DFT results

Zr6CoSe2 [P-62m]; r2SCAN meta-GGA; crystallographic density Dx: 7.287 g/cm³; mean nearest-neighbour distance: 2.738 Å; a: 7.496 Å; unit-cell edge length c: 3.579 Å; average distance from the Zr site to the atoms in its nearest-neighbour shell: 3.057 Å
Te (tellurium) [Fmmm]; rev-vdW-DF2; crystallographic density Dx: 6.832 g/cm³; lattice constant b: 4.954 Å; vs lab value: Te (hexagonal-rhombohedral, P3121): density 6.25 g/cm³
LiSePS [Pm]; DFT (PBEsol); crystallographic density Dx: 3.362 g/cm³; mean nearest-neighbour distance: 2.283 Å; a: 3.738 Å; lattice constant b: 3.592 Å; unit-cell edge length c: 5.493 Å; ∠(a, c) of the conventional cell: 93.91 °
Ge2SnS4 [C2/m]; DFT (PBEsol); crystallographic density Dx: 4.276 g/cm³; mean nearest-neighbour distance: 2.521 Å; a: 14.29 Å; lattice constant b: 3.690 Å; unit-cell edge length c: 6.439 Å; ∠(a, c) of the conventional cell: 116.2 °
Mg3Zn4S7 [R3m]; r2SCAN meta-GGA; crystallographic density Dx: 3.178 g/cm³; mean nearest-neighbour distance: 2.360 Å; a: 3.888 Å; unit-cell edge length c: 66.94 Å; ⟨dNN⟩ (S site, 4-fold coordination): 2.385 Å
ScCu4In [F-43m], +0.8% uniaxial strain along [001]; r2SCAN meta-GGA; crystallographic density Dx: 7.943 g/cm³; mean nearest-neighbour distance: 2.617 Å; minimum first-shell distance around In: 2.903 Å; largest In–ligand distance in the first coordination shell: 3.040 Å; strain averaged over the two transverse directions: -0.240 %
CaGa6 [P4/mmm]; r2SCAN meta-GGA; crystallographic density Dx: 5.483 g/cm³; mean nearest-neighbour distance: 2.561 Å; a: 4.250 Å; unit-cell edge length c: 7.685 Å; ⟨dNN⟩ (Ca site, 16-fold coordination): 3.309 Å
ZnHg2S3 [Cc]; r2SCAN meta-GGA; crystallographic density Dx: 6.597 g/cm³; mean nearest-neighbour distance: 2.410 Å; a: 7.012 Å; lattice constant b: 12.23 Å; unit-cell edge length c: 6.988 Å; ∠(a, c) of the conventional cell: 109.0 °
Cs2Rb3AgO2Te [Pmm2]; r2SCAN meta-GGA; crystallographic density Dx: 4.015 g/cm³; mean nearest-neighbour distance: 2.697 Å; a: 5.677 Å; lattice constant b: 5.826 Å; unit-cell edge length c: 9.876 Å; average nearest-neighbor distance around Cs (CN = 2): 2.930 Å
Co2LiSn [Fm-3m]; r2SCAN meta-GGA; crystallographic density Dx: 7.970 g/cm³; mean nearest-neighbour distance: 2.545 Å; a: 5.877 Å; ⟨dNN⟩ (Li site, 8-fold coordination): 2.545 Å
In5GaP2Bi4 [C2]; r2SCAN meta-GGA; crystallographic density Dx: 6.551 g/cm³; mean nearest-neighbour distance: 2.636 Å; a: 14.34 Å; lattice constant b: 6.387 Å; unit-cell edge length c: 8.988 Å; ∠(a, c) of the conventional cell: 108.2 °
Cu2GeSeTe2 [Cmc21]; r2SCAN meta-GGA; crystallographic density Dx: 5.902 g/cm³; mean nearest-neighbour distance: 2.467 Å; a: 12.44 Å; lattice constant b: 7.091 Å; unit-cell edge length c: 6.809 Å; average nearest-neighbor distance around Cu (CN = 4): 2.525 Å
Ca2CdSeO6 [R-3]; r2SCAN meta-GGA; crystallographic density Dx: 5.074 g/cm³; mean nearest-neighbour distance: 1.955 Å; a: 5.638 Å; unit-cell edge length c: 13.11 Å; ⟨dNN⟩ (Se site, 6-fold coordination): 1.807 Å
Zr2C (dizirconium carbide) [R-3m]; r2SCAN meta-GGA; crystallographic density Dx: 6.206 g/cm³; a: 3.340 Å; unit-cell edge length c: 16.16 Å; ⟨dNN⟩ (Zr site, 3-fold coordination): 2.300 Å
TaCoIrAl [Pmmm]; DFT (PBEsol); crystallographic density Dx: 13.67 g/cm³; mean nearest-neighbour distance: 2.626 Å; a: 3.416 Å; lattice constant b: 3.990 Å; unit-cell edge length c: 4.090 Å; ⟨dNN⟩ (Co site, 12-fold coordination): 2.716 Å
YIn [Cmcm]; DFT (PBEsol); crystallographic density Dx: 6.354 g/cm³; mean nearest-neighbour distance: 3.059 Å; a: 3.903 Å; lattice constant b: 11.79 Å; unit-cell edge length c: 4.627 Å; ⟨dNN⟩ (In site, 2-fold coordination): 2.969 Å